Computed values

With PET-MAD-S 1.6 (machine-learned potential), we obtain for the Ba-Sr-Mg-Ca compound Ba6Sr2MgCa3 [Imm2, No. 44] (uniaxially strained by +1.5% along [100], zero transverse strain) a lowest optical-branch frequency at the BZ center (negative for an imaginary mode) of 20.64 cm^-1.
With PET-OMAD-S (machine-learned potential), we obtain for ordered Sc0.25In0.5Al0.25N [R-3m, No. 166] (under an applied pressure of 2 GPa) a lowest optical-branch frequency at the BZ center (negative for an imaginary mode) of 98.78 cm^-1, a lattice thermal conductivity (κxx + κyy + κzz)/3 at 300 K of 7.985 W/m-K, a lattice thermal conductivity perpendicular to the c axis at 300 K of 8.748 W/m-K, a phonon thermal conductivity along the c-axis at 300 K of 6.460 W/m-K and an average lattice thermal conductivity of the isotopically pure crystal at 300 K of 7.991 W/m-K.
Calculations on the titanium arsenide Ti4As5 [I4/m, No. 87] with HSE06 yield a lowest optical-branch frequency at the BZ center (negative for an imaginary mode) of 102.7 cm^-1.
Calculations on the barium ruthenium zinc nitride Ba2RuZnN [P4/mmm, No. 123] with HISS+SOC yield a lowest optical-branch frequency at the BZ center (negative for an imaginary mode) of 26.52 cm^-1.
With r2SCAN, we obtain for ordered Cd0.25Zn0.75Se0.75Te0.25 [Cm, No. 8] (uniaxial strain ∥ [001]: +1.5%) a lowest optical-branch frequency at the BZ center (negative for an imaginary mode) of 32.23 cm^-1.
Calculations on Cd2Mg3S3Se2 [R3m] with PBEsol yield a lowest optical-branch frequency at the BZ center (negative for an imaginary mode) of 25.66 cm^-1, an ε∞ (isotropic average) of 5.310 and a direction-averaged n(0) of 2.304.
Calculations on HfSnS2Te2 [P3m1, No. 156] with HSE06+D3(BJ) yield a lowest optical-branch frequency at the BZ center (negative for an imaginary mode) of 22.62 cm^-1.
With r2SCAN, we obtain for the yttrium indium sulfide Y2In2S [R-3m, No. 166] (+2% equibiaxial strain in (0001), other strain components zero) a lowest optical-branch frequency at the BZ center (negative for an imaginary mode) of 47.78 cm^-1.
Calculations on InGaAl6N8 [P3m1] with PET-MAD-S 1.6 (machine-learned potential) yield a lowest optical-branch frequency at the BZ center (negative for an imaginary mode) of 64.23 cm^-1, a lattice thermal conductivity (κxx + κyy + κzz)/3 at 300 K of 91.08 W/m-K, a lattice thermal conductivity perpendicular to the c axis at 300 K of 122.0 W/m-K, a phonon thermal conductivity along the c-axis at 300 K of 29.28 W/m-K and an average lattice thermal conductivity of the isotopically pure crystal at 300 K of 93.40 W/m-K.
With r2SCAN, we obtain for chalcopyrite AgGaSe2 (uniaxially strained by +2.4% along [110], zero transverse strain) a lowest optical-branch frequency at the BZ center (negative for an imaginary mode) of 27.34 cm^-1.
Calculations on Mg3Zn3S4Te2 [P3m1, No. 156] with PET-OMat-S (machine-learned potential) yield a lowest optical-branch frequency at the BZ center (negative for an imaginary mode) of 26.46 cm^-1, a lattice thermal conductivity (κxx + κyy + κzz)/3 at 300 K of 4.047 W/m-K, a lattice thermal conductivity perpendicular to the c axis at 300 K of 4.639 W/m-K, a phonon thermal conductivity along the c-axis at 300 K of 2.862 W/m-K and an average lattice thermal conductivity of the isotopically pure crystal at 300 K of 4.160 W/m-K.
With PBEsol, we obtain for BaCdPt2Al [I-4m2] (remark: doubtful: it relaxed to a cell whose proportions differ from the given one's by over 8%) a lowest optical-branch frequency at the BZ center (negative for an imaginary mode) of 63.52 cm^-1.
Calculations on ordered PbGe0.5Sn0.5 [P3m1, No. 156] ((0001) biaxial strain, ε = -1.6%) with r2SCAN yield a lowest optical-branch frequency at the BZ center (negative for an imaginary mode) of 19.78 cm^-1.
Calculations on C2BrNO [P-1] with LDA yield a lowest optical-branch frequency at the BZ center (negative for an imaginary mode) of 37.94 cm^-1.
With SevenNet-0 (machine-learned potential), we obtain for Rb2SO2F4 [I4/mmm, No. 139] a lowest optical-branch frequency at the BZ center (negative for an imaginary mode) of 64.35 cm^-1.
With HSE06, we obtain for MnAl2S2Se2 [P1, No. 1] a lowest optical-branch frequency at the BZ center (negative for an imaginary mode) of 89.30 cm^-1.